Task: estimate the PBEsol result for tetragonal Cd2NiCo (P4/mmm).
Answer: volume per atom 14.4 Å³ per atom